Computed values

- Ta3W3Mo (R3m), rhenium atom occupying a molybdenum lattice site (Re_Mo), 1 in 4: HSEsol average DOS within approximately ±0.4 eV of the Fermi level 0.475 states/eV per atom
- La2AgP2O (C2/m), (110) surface, 12.1 Å film: hybrid DFT (HSE06) VBM depth below vacuum 3.33 eV